HSE06 predicts that a germanium-vacancy complex (GeSi–VSi) in elemental silicon-I (charge -1, spin 3/2, about C3v symmetry, nucleus: Si with 4 Si at 2.36 to 2.37 Å, 3.94 Å from the atom with the most spin, mean of 3 alike) (remark: the ground state is unsure; the isotropic part lacks core polarization) has a ²⁹Si a_iso of -8.99 MHz and an anisotropic ²⁹Si hyperfine constant b (A∥ = a + 2b) of -1.45 MHz.